DFT results

Ba2AgZn3 (space group Fmmm), Au substituting for Ag, 1 in 4
functional: DFT (LDA)
remark: doubtful: it includes the strain energy of another functional's geometry
substitutional energy: -0.92 eV

AuHf4Zn3 (space group Pmm2), Sc replacing Hf (Sc_Hf) (next to 2 Au, 6 Hf and 5 Zn), 1 in every 16 substituted
functional: DFT-PBEsol
substitutional energy: -0.26 eV